Computed values

| Crystal | Case | Functional | Remark | E_vac − EF [eV] |
|---|---|---|---|---|
| Ge | sheet | HSE06 | doubtful: this k-mesh is coarse for a metal | 5.19 |
| HfZrTaSe₆ | freestanding sheet | LDA | - | 5.28 |